First-principles data

crystal & symmetry & theory & result \\
\hline
Ba4BiSbO & I4mm & r2SCAN+rVV10 & average QTAIM charge of Ba 1.31 e; average QTAIM charge of Bi -1.88 e; average QTAIM charge of Sb -1.88 e; average QTAIM charge of O -1.47 e \\
sodium silver copper chloride (NaAgCu2Cl4) & I-42m & DFT-r2SCAN & Vzz at the Na nucleus -0.60 ×10²¹ V/m²; asymmetry parameter of the electric field gradient at Na 0.00; absolute value of eQV_zz/h at the sodium nucleus 1.51 MHz; maximum sodium nuclear quadrupole resonance (NQR) frequency 0.756 MHz; Vzz at the Ag nucleus -4.33 ×10²¹ V/m²; asymmetry parameter of the electric field gradient at Ag 0.00 \\
intermetallic Zr2PdZn2 & P4/mbm & DFT-r2SCAN & R(450 nm) 46 %; R(550 nm) 52 %; R(633 nm) 56 %; R(650 nm) 55 % \\
orthorhombic PrNiO3 & - & r2SCAN+U & D(EF) 0.12 per eV per atom \\
C32H26N2O2S4 & P-1 & r2SCAN+rVV10 shifted to the HSE06 gap & refractive index for 589 nm light polarised at an angle of 29° to the b-axis 1.53; 589 nm refractive index along an indicatrix axis inclined at 30° to a 2.24; refractive index (589 nm, 19° from c) 4.14 \\
cadmium indium vanadium fluoride (CdInVF6) & C2 & r2SCAN+U & calculated band gap Eg 1.64 eV \\
Mg2NiPt & I4/mmm & DFT-r2SCAN & width of the photon-energy range with hyperbolic dispersion 0.00 eV; avg. Im ε_inter for λ from 800 to 2500 nm 31 \\
barium zirconium oxide (Ba4Zr3O10) & I4/mmm & DFT-r2SCAN & ΔE(VB1–VB2) 0.00 eV \\
NpHBr2 & P63/mmc & r2SCAN+rVV10 & hole effective mass in the ab plane 11 mₑ \\
LuTc2 & P63/mmc & DFT-r2SCAN & partial DOS of Lu 5d states at EF per eV and Lu atom 0.47; partial DOS of Lu 4f states at EF per eV and Lu atom 0.012; partial DOS of Tc 4d states at EF per eV and Tc atom 1.25 \\
CaIBr & P21/m & r2SCAN+rVV10 & electron effective mass at 18° from the a axis 0.60 mₑ; me*[010] 0.80 mₑ; electron effective mass at 18° from c* 1.2 mₑ \\
CaAgZn & Imm2 & DFT-r2SCAN & bare Drude plasma energy 4.93 eV; minimum unscreened plasma energy over polarizations 4.30 eV; lowest plasmon energy 10.51 eV; negative of the ratio of the real to the imaginary part of the permittivity at 633 nm 0.93; fraction of incident sunlight absorbed by an opaque specimen 27 %; daylight transmission at 10 nm thickness 31 % \\